## monoclinic ordered AlP0.75As0.25(010) (space group #8), slab thickness = 5.9 Å
DFT (r2SCAN) results
E_vac − E_VBM: 5.70 eV